DFT results

Within r²SCAN, SrCr4O8 (R-3m) is found to have a largest spin moment on one atom of 2.750 μB.

Within revTPSS, TaMo2 (Fmmm) is found to have a density of states within about 0.2 eV of the Fermi level of 0.528 states/eV per atom and a mean Fermi velocity of 7.305 10⁵ m/s.